crystal, symmetry, system, method, remark, result
Rb2PbF6, P-3m1, (10-10) surface, DFT (r2SCAN), -, surface energy 0.21 J/m²
V₄ZnN₃, P6̄m2, -, DFT (r2SCAN), -, energy of formation -0.99 eV per atom
Sr8O7S, Fm-3m, temperature: 300, "Boltzmann equation in PET-MAD, on a structure that the potential relaxed and DFT didn't", -, share of the heat-carrying phonons' scattering that is by four-phonon collisions at 300 K by the Boltzmann equation in a learned potential 13.1 %; free path beyond which half of the heat is carried at 300 K by the Boltzmann equation in a learned potential 21.3 nm; lattice thermal conductivity along a at 300 K by the Boltzmann equation in a learned potential 2.84 W/(m K); lattice thermal conductivity along b at 300 K by the Boltzmann equation in a learned potential 2.84 W/(m K); lattice thermal conductivity along c at 300 K by the Boltzmann equation in a learned potential 2.84 W/(m K)
Ba2HgSbO6, Fm-3m, -, G0W0@r²SCAN, -, narrowing of the bands at the Fermi level by G0W0 from r2SCAN -12 %; occupied bandwidth by G0W0 from r2SCAN 7.00 eV; quasiparticle weight Z at the Fermi level by G0W0 from r2SCAN 0.58
GaYPr₈, P4/mmm, -, DFT (r2SCAN), -, density 6.20 g/cm³; energy above competing phases 39 meV/atom; states at Fermi level 0.92 per eV per atom
Re₂PdO₈, C222₁, -, "G0W0@r²SCAN, before the exciton", -, "calculated band gap by G0W0, before the exciton 3.26 eV"
Ir₂SrP₂, P3₂21, -, hybrid DFT (HSE06), -, calculated least direct gap 0.62 eV
Y₂CS, R3̄m, "wavelength: 850, thickness: 600, diameter: 5, bias: 1.2, gap: HSE06, bands: hse06", AMSET (on HSE06's bands), -, mobility of electrons in the photodiode 566.2 cm²/(V s); mobility of holes in the photodiode 144.8 cm²/(V s)
LiLa2Mg3, R-3m, (02-21) surface, DFT (r2SCAN), -, work function 3.12 eV
ZnOs₅Ti₆, P4/mmm, -, DFT (PBEsol), -, shear modulus 126 GPa; Young's modulus 321 GPa
LaCuTe2, I-42d, -, DFT (r2SCAN), -, net moment 0.00 μB per atom
SrCaN, R3m, -, DFT (PBEsol), -, resistivity at 300 K 10.7 μΩ cm
AgTe3, R-3m, (11-26) surface, DFT (r2SCAN), -, work function 4.84 eV
AgSbTe₄, Cmcm, -, rev-vdW-DF2, -, volume 29.4 Å³ per atom
AlCa₂LiC₂, Ibam, -, DFT (r2SCAN), -, density 2.78 g/cm³; energy above competing phases 242 meV/atom; cohesive energy 4.11 eV/atom
SnZnNaAs(110) surface, P2₁2₁2₁, -, DFT (r2SCAN), -, surface energy 0.45 J/m²
Zn₂CdI₆(101̄) surface, Pc, -, r²SCAN+rVV10, -, surface energy 0.15 J/m²
K₂B₂OS₄, Pbcn, -, hybrid DFT (HSE06), -, volume 26.8 Å³ per atom
Ir₄YCa, F4̄3m, -, DFT (r2SCAN), -, volume 17.8 Å³ per atom
Ta₂SiTe₄, P1̄, temperature: 300, r²SCAN+rVV10, -, lattice thermal conductivity along c at 300 K by the Boltzmann equation in r2SCAN 18.39 W/(m K)
Ruddlesden–Popper V₃Sr₄O₁₀, -, -, DFT (r2SCAN), -, least plasma energy over polarisations 0.28 eV; ratio of the second-greatest to the greatest of the three principal plasma energies 1; share of sunlight that a flat surface absorbs 68 %; transmittance of daylight through a film 10 nm thick 93 %; plasmonic quality −ε1/ε2 at 633 nm 0.00; reflectance at 633 nm 11 %
MoInN₂, P3m1, spin-orbit: if heavy, anisotropic Eliashberg theory in r²SCAN, -, "superconducting temperature by anisotropic Eliashberg theory in r2SCAN, with any correction for spin-orbit coupling 8.1 K"
Mn₃Cu₂S₄, Cc, temperature: 300, Boltzmann equation in r²SCAN, without scattering by spins, mean lattice thermal conductivity at 300 K by the Boltzmann equation in r2SCAN 2.14 W/(m K); lattice thermal conductivity in its worst direction at 300 K by the Boltzmann equation in r2SCAN 1.53 W/(m K); ratio of the best direction's lattice thermal conductivity to the worst's at 300 K by the Boltzmann equation in r2SCAN 1.62
W₃HfO₈, P3m1, -, r²SCAN+U, -, net moment 0.00 μB per atom